Computed values

- ZrHf2UN4 (space group No. 166), ion: Cu, by: interstitial: the learned potential PET-OMat (on structures that it relaxed and DFT didn't) migration energy of interstitial copper from a machine-learned potential 0.44 eV, MLFF-predicted migration energy E_m for 3D diffusion of Cu_i 1.04 eV
- TaAl2Zn2N5 (space group No. 4): HSE06 computed E_g^dir 4.83 eV
- AcCs2Te2 (space group No. 166): r²SCAN+rVV10 atomic volume 56.5 A^3/atom
- VTlNa2Se4 (space group No. 121): r²SCAN+rVV10 atomic volume 25.7 A^3/atom
- PtRuTe4 (space group P2/m): r²SCAN ΔH_f -0.29 eV atom⁻¹
- KOH·2H2O (space group No. 105): r²SCAN+rVV10 atomic volume 8.5 A^3/atom
- SnRuCoMg (space group No. 216): r²SCAN highest magnetic moment on any atom 1.26 Bohr magnetons, saturation magnetic polarisation J_s 0.00 T, absolute DOS spin polarization at E_F 0.0 %, ferromagnetic stabilization energy relative to the lowest competing magnetic order -124.5 meV per magnetic atom
- SnPdF6 (space group No. 148): PBE atomic volume 15.6 A^3/atom
- ordered CuSe0.5S1.5 (space group No. 148): r²SCAN+rVV10 net magnetic moment μ 0.00 μB/atom
- RbAuBr4 (rubidium tetrabromoaurate(III)) (space group No. 14): PBEsol net magnetic moment μ 0.00 μB/atom
- FeCoF6 (space group No. 14): r²SCAN+U volumetric mass density 3.73 g/cc, energy relative to competing phases 3 meV atom⁻¹
- Cs3Ac2Cl9 (space group P321): PBE ΔH_f -2.28 eV atom⁻¹